First-principles data

AlB$_5$N$_6$ in Cm was studied in r²SCAN+rVV10, where its calculated widest gap in the density of states around E$_F$ equals 2.778 eV and its calculated ε(lowest unoccupied) − ε(highest occupied) equals 2.778 eV.

Within PBE, a sheet of NbS2 in P63/mmc (1 layer) is found to have a workfunction of 6.14 eV.

Within PBEsol, CoIr$_3$ in Pm-3m is found to have a volume of 13.2 A^3/atom.

Within HSE06@PBE, ordered Ge$_{0.75}$Si$_{0.25}$(010) in Imm2 (H-terminated 19.6 Å slab) is found to have a valence band maximum below the vacuum level of 4.43 eV.